First-principles data

crystal  case  functional  remark  log10 of net reaction events per site per second at 150 °C, disregarding competing reactions  log10 of net reaction events per site per second at 250 °C, disregarding competing reactions  log10 of net reaction events per site per second at 350 °C, disregarding competing reactions
amorphous SiO₂ with 4.1 OH/nm²  reaction O-[C5H13O2Si]* + HfCp2Me2 → O-Hf(C5H5)2Me* + [C5H13O2Si]Me (HfCp2Me2 = bis(cyclopentadienyl)dimethylhafnium) at a full inhibitor layer of trimethoxy(propyl)silane (bound by Si(nPr)(OMe)3 + H* → SiC5H13O2* + CH4O; 2.8 per nm²), 1.45 nm² cell, gas at 10 Pa  transition-state theory on r²SCAN+rVV10  not checked against measurements; from a constrained structure, not a true saddle; one patch of a glass that a learned potential made; the final products' energy is unknown; the slab has a lower form; with estimated vibrations  -33.7  -27.6  -23.5